Calculations on the Ir3Co4(101) surface (space group I4/mmm, no. 139) (7.9-Å-thick slab) with DFT-r2SCAN yield a density of states within about 0.2 eV of the Fermi level of 0.967 states/eV per atom, a spin polarisation near the Fermi level of -36.29 % and a largest spin moment on one atom of 2.207 μB.